Task: estimate the B2GP-PLYP-D3(BJ)//ωB97X-D3(BJ) result for the gas-phase dissociative electron attachment e⁻ + InHMeCl → InHCl + CH3⁻ (remark: not checked against measurements).
Answer: thermochemical threshold energy at 0 K 2.68 eV

Q: What does r²SCAN-D4//ωB97X-D3(BJ) give for the gas-phase ion-pair formation e⁻ + C4F10 → n-C3F7⁻ + CF3⁺ + e⁻ (parent molecule: decafluorobutane) (remark: not checked against measurements)?
A: The thermochemical threshold energy at 0 K is 10.90 eV.

Q: What does CCSD(T)//ωB97X-D3(BJ) give for the gas-phase reaction e + PH(SiH3) → SiH3⁺ + PH + 2e (remark: not checked against measurements)?
A: The thermochemical threshold energy at 0 K is 10.86 eV.

Q: What does PBE0-D3(BJ)//ωB97X-D3(BJ) give for the gas-phase dissociative electron attachment e⁻ + InMe2(SiCl3) → InMe2⁻ + SiCl3 (remark: not checked against measurements)?
A: The thermochemical threshold energy at 0 K is 1.58 eV.

Task: estimate the ωB97M-V//ωB97X-D3(BJ) result for the gas-phase dissociative ionization e⁻ + SnMe3(GeH3) → SnMe2(GeH3) + CH3⁺ + 2 e⁻ (remark: not checked against measurements).
Answer: thermochemical threshold energy at 0 K 12.65 eV

Task: estimate the ωB97M-V//ωB97X-D3(BJ) result for the gas-phase dissociative ionization e⁻ + IrBr4 → IrBr3 + Br⁺ + 2 e⁻ (remark: not checked against measurements; a ground state's spin is unsure).
Answer: thermochemical threshold energy at 0 K 13.38 eV

Task: estimate the CCSD(T)//ωB97X-D3(BJ) result for the gas-phase EI fragmentation GaCl2I + e⁻ → [GaCl2]⁺ + I + 2e⁻ (remark: not checked against measurements).
Answer: thermochemical threshold energy at 0 K 11.03 eV

Task: estimate the B2GP-PLYP-D3(BJ)//ωB97X-D3(BJ) result for the gas-phase dissociative electron attachment e⁻ + CoCl(CO)3 → Co(CO)3 + Cl⁻ (remark: not checked against measurements; a ground state's spin is unsure; spin-contaminated).
Answer: thermochemical threshold energy at 0 K 0.23 eV

Task: estimate the r²SCAN-D4//ωB97X-D3(BJ) result for the gas-phase dissociative electron attachment e⁻ + SiMeF3 → SiMeF2 + F⁻ (remark: not checked against measurements).
Answer: thermochemical threshold energy at 0 K 3.61 eV

Task: estimate the PBE0-D3(BJ)//ωB97X-D3(BJ) result for the gas-phase dissociative electron attachment e⁻ + CFClBr → CClBr⁻ + F (remark: not checked against measurements).
Answer: thermochemical threshold energy at 0 K 2.49 eV

Task: estimate the r²SCAN-D4//ωB97X-D3(BJ) result for the gas-phase reaction e + NbBr2 → NbBr + Br⁺ + 2e (remark: not checked against measurements).
Answer: thermochemical threshold energy at 0 K 16.15 eV

Q: What does PBE0-D3(BJ)//ωB97X-D3(BJ) give for the gas-phase dissociative electron attachment e⁻ + Hf(NHMe)4 → Hf(NHMe)3 + NHMe⁻ (remark: not checked against measurements)?
A: The thermochemical threshold energy at 0 K is 3.82 eV.

Q: What does r²SCAN-D4//ωB97X-D3(BJ) give for the fragmentation of gaseous SiCl(OH) into SiCl and OH⁻ upon electron capture (remark: not checked against measurements)?
A: The thermochemical threshold energy at 0 K is 3.54 eV.

Q: What does ωB97M-V//ωB97X-D3(BJ) give for the loss of H⁻ from CHBr2 on gas-phase electron attachment to leave neutral CBr2 (remark: not checked against measurements)?
A: The thermochemical threshold energy at 0 K is 2.96 eV.

Q: What does CCSD(T)//ωB97X-D3(BJ) give for the gas-phase ion-pair formation e⁻ + SiH2FI → SiH2I⁺ + F⁻ + e⁻ (remark: not checked against measurements)?
A: The thermochemical threshold energy at 0 K is 10.69 eV.

Task: estimate the PBE0-D3(BJ)//ωB97X-D3(BJ) result for the gas-phase dissociative electron attachment e⁻ + nPrCHO → CH2CHO + C2H5⁻ (parent molecule: butanal) (remark: not checked against measurements).
Answer: thermochemical threshold energy at 0 K 3.71 eV

Q: What does r²SCAN-D4//ωB97X-D3(BJ) give for the gas-phase reaction e + YFCl2 → YCl2 + F⁺ + 2e (remark: not checked against measurements)?
A: The thermochemical threshold energy at 0 K is 24.31 eV.

Task: estimate the PBE0-D3(BJ)//ωB97X-D3(BJ) result for the gas-phase dissociative ionization e⁻ + In(OMe) → In⁺ + OCH3 + 2 e⁻ (remark: not checked against measurements).
Answer: thermochemical threshold energy at 0 K 9.05 eV

Q: What does PBE0-D3(BJ)//ωB97X-D3(BJ) give for the gas-phase reaction e + SeOF2 → SeF2 + O⁺ + 2e (remark: not checked against measurements)?
A: The thermochemical threshold energy at 0 K is 18.30 eV.

Q: What does ωB97M-V//ωB97X-D3(BJ) give for the gas-phase DEA reaction HfOI2 + e⁻ → HfOI⁻ + I (remark: not checked against measurements)?
A: The thermochemical threshold energy at 0 K is 1.50 eV.

Task: estimate the CCSD(T)//ωB97X-D3(BJ) result for the gas-phase ion-pair formation e⁻ + AlCl3(SMe2) → AlCl3⁻ + Me2S⁺ + e⁻ (remark: not checked against measurements).
Answer: thermochemical threshold energy at 0 K 8.56 eV

Task: estimate the B2GP-PLYP-D3(BJ)//ωB97X-D3(BJ) result for the gas-phase dissociative ionization e⁻ + WBr → W + Br⁺ + 2 e⁻ (remark: not checked against measurements; includes a large, rough spin-orbit shift; a ground state's spin is unsure).
Answer: thermochemical threshold energy at 0 K 15.42 eV

Q: What does B2GP-PLYP-D3(BJ)//ωB97X-D3(BJ) give for the gas-phase ion-pair formation e⁻ + GaCl(NEt2) → Ga(NEt2)⁺ + Cl⁻ + e⁻ (remark: not checked against measurements)?
A: The thermochemical threshold energy at 0 K is 6.22 eV.

Q: What does ωB97M-V//ωB97X-D3(BJ) give for the gas-phase reaction e + CF2Br2 → CF2Br + Br⁺ + 2e?
A: The thermochemical threshold energy at 0 K is 14.42 eV.